{"compound": "adsorbed Al(CH3)3 on NiAl(110) (mixed Al/Ni termination, Cl precoverage 7.5 nm⁻²)", "system": "in-plane cell area 0.94 nm²", "method": "rev-vdW-DF2", "longest Al-C bond length in the adsorbate [Å]": 1.99}
{"compound": "Al(CH3CH(CH2)CH3)3 adsorbed on Al-terminated θ-CuAl2(001) precovered with 1.6 dmap per nm²", "system": "1.83 nm² cell, dmap: 1-dimethylamino-2-propoxide", "method": "rev-vdW-DF2", "remark": "an adsorbed state may be short-lived; only a state on top of the layer, and a chemisorbed one may have been missed; it may split as it lands", "longest Al-C bond length in the adsorbate [Å]": 2.00, "longest C-C bond length in the adsorbate [Å]": 1.54}
{"compound": "adsorbed Al(CH3)3 on Al3Sc(111) (mixed Al/Sc termination, Cl precoverage 8.6 nm⁻²)", "system": "in-plane cell area 1.16 nm²", "method": "rev-vdW-DF2", "longest Al-C bond length in the adsorbate [Å]": 1.98}